amorphous In-Ga-Zn-O (In:Ga:Zn = 4:2:3), In atom (neighbours O at 2.17, 2.17, 2.17, 2.21, 2.22 and 2.35 Å; nearest metal Zn at 2.94 Å; 4.78 Å from the defect) at an O vacancy holding one H (charge 0; as H on metal; the missing O was bonded to 1 In, 1 Ga and 2 Zn; nearest metals Zn at 1.8 Å, Ga at 1.9 Å, Zn at 2.1 Å, In at 2.6 Å and Zn at 3.3 Å)
functional: LAK on r2SCAN geometries
remark: not checked against measurements; a learned potential made the glass; it may ionize in a larger cell; the isotropic part lacks core polarization; this form is never the stable one in HSE06
¹¹⁵In isotropic hyperfine coupling constant: 198 MHz
¹¹⁵In hyperfine coupling tensor principal component (smallest in magnitude): 195 MHz
¹¹⁵In HFCC (intermediate-magnitude principal component): 196 MHz
principal ¹¹⁵In hyperfine coupling constant of greatest magnitude: 203 MHz

P on Si's site with added H near the interface of pseudomorphic Si0.5Ge0.5 on Si(001), d_int = 3.4 Å (in Si, from interface #1)
functional: DFT-r2SCAN
remark: one site in one model; one charge is only metastable; the passivant doesn't stay bonded at the defect; the same calculation in HSE06 missed its lab check
+2/+1 trap level above the Si0.5Ge0.5 valence band edge: -0.29 eV